Simulation summary

gas-phase reaction Mo(NEt2)4 → Mo(NHEt)(NEt2)3 + C2H4 by PBE0-D3(BJ) (remark: not checked against measurements) → activation enthalpy at 298 K (one step) 268.7 kJ/mol, activation entropy at 298 K and 1 bar (one step) 2 J/(mol K)
free-standing monolayer h-BN with a six-atom hole (one ring) whose 6 rim atoms each carry one H, in a periodic sheet of 72 atoms by r²SCAN+rVV10 → net spin moment 0.00 μB, radius of the widest straight channel through the sheet (to the nuclei) 1.72 Å, out-of-plane buckling 0.01 Å, largest displacement of an atom as the defect relaxes 0.17 Å
a Si dangling bond (backed by three Si) near the interface of Hf0.5Zr0.5O2/SiO2 on Si(001), 0.7 Å into the Si from interface 4, the lower (001) face of Si against SiO2 by HSE (remark: one site in one model) → net spin moment (charge state +1) 0.00 μB, length of the Si atom's shortest bond, to Si (charge state +1) 2.281 Å, intrinsic atomic orbital (IAO) charge of the Si atom (charge state +1) 0.21 e
amorphous In-Ga-Zn-O (In:Ga:Zn = 1:3:6), metal atom (of those within 4 Å) whose 1s level changes most at interstitial H (charge +1) by LAK on r²SCAN geometries (remark: such values missed their lab check; a learned potential made the glass; some sites aren't minima in HSE06; some sites include a lasting rearrangement of the glass) → size of the quadrupole coupling C_Q of ⁶⁷Zn (mean over 10 sites where that is Zn) 31.6 MHz, size of the quadrupole coupling C_Q of ⁶⁷Zn (lowest of 10 sites where that is Zn) 2.5 MHz, size of the quadrupole coupling C_Q of ⁶⁷Zn (highest of 10 sites where that is Zn) 56.0 MHz, scatter (1σ) of the size of the quadrupole coupling C_Q of ⁶⁷Zn (over 10 sites where that is Zn) 18.5 MHz, size of the quadrupole coupling C_Q of ⁶⁷Zn (mean over the 3 sites where it's bonded to 3 O) 55.2 MHz, size of the quadrupole coupling C_Q of ⁶⁷Zn (mean over the 5 sites where it's bonded to 4 O) 26.1 MHz
α-cristobalite SiO2(101) with 4.9 single silanols per nm², O atom (in C6H20Hf2N3O3; bonded to 2 Hf) of the adsorbed product of the step Hf-O-H* + Hf(NMe2)4 → Hf-O-Hf(NMe2)3* + HNMe2 (earlier: HfCl4 binds at O-H and loses Cl as HCl, then H2O replaces the grafted group's Cl with OH, releasing HCl (three times)), coverage 0.61 per nm² by PBEsol ΔSCF on r²SCAN+rVV10 geometries (remark: not checked against measurements; the product may have lower forms) → core-level O 1s binding-energy shift (relative to O bonded to 2 H in gaseous H2O) -4.26 eV
HfPtAl (P-62c, no. 190), r2SCAN-relaxed structure by r²SCAN → product ρλ of resistivity and mean free path (constant mean free path, along a) 50.7 ×10⁻¹⁶ Ω m², product ρλ of resistivity and mean free path (constant mean free path, along c) 15.1 ×10⁻¹⁶ Ω m², product ρλ of resistivity and mean free path (constant mean free path, from the conductivity's mean over directions) 28.4 ×10⁻¹⁶ Ω m²
substitutional Cu on the Ni site in amorphous Zr61Ni39, averaged over the different sites by RPBE on r²SCAN geometries (remark: not checked against measurements; a learned potential made the glass; only 2 sites gave a value) → substitution energy (against bulk Cu and bulk Ni) 0.49 eV
N occupying the oxygen site in underdense a-InGaZnO4 (ρ = 5.53 g cm⁻³), mean value over the sites by r²SCAN (remark: a learned potential made the glass; not checked against measurements, and a related check on crystals missed; a single hole may be bound too weakly) → effective correlation energy U 0.23 eV
α-GeSe (Pnma), interstitial C by HSE → distance from the C atom to its nearest neighbour, Se (charge +2) 1.94 Å, distance from the C atom to its nearest neighbour, Se (charge +1) 1.93 Å, distance from the C atom to its nearest neighbour, Se (charge 0) 1.93 Å, distance from the C atom to its nearest neighbour, Se (charge -2) 1.92 Å
free pair of neutral carbon and lead atoms, head-on approach along the lowest potential curve found, at the stated c.m. energy by scalar-relativistic PBE0 (remark: not checked against measurements) → distance of closest approach (at 300 eV) 0.676 Å, distance of closest approach (at 1000 eV) 0.4646 Å, distance of closest approach (at 3000 eV) 0.3072 Å
clean InN(10-10) surface, neutral Si atom on In's site, surface supercell of 1.61 nm² by HSE06-D3(BJ)//r²SCAN+rVV10 (remark: r2SCAN+rVV10 missed its lab check; its electronic state is in doubt) → segregation energy from the sixth atomic layer to the top atomic layer (negative if favourable) -0.06 eV, segregation energy from the sixth atomic layer to the second atomic layer (negative if favourable) -0.96 eV, segregation energy from the sixth atomic layer to the third atomic layer (negative if favourable) 0.01 eV, segregation energy from the sixth atomic layer to the fourth atomic layer (negative if favourable) -0.19 eV
amorphous In-Ga-Zn-O (In:Ga:Zn = 1:1:4), Zn atom (bonded to 4 O; 3.90 Å from the defect) at an O vacancy (charge 0; the missing O was bonded to 2 In and 2 Zn; nearest metals In at 1.8 Å, In at 2.2 Å, Zn at 2.4 Å, Zn at 3.0 Å and Zn at 3.4 Å) by HSE06 on r²SCAN geometries (remark: such values missed their lab check; a learned potential made the glass; it may ionize in a larger cell) → quadrupole coupling C_Q of ⁶⁷Zn 19.5 MHz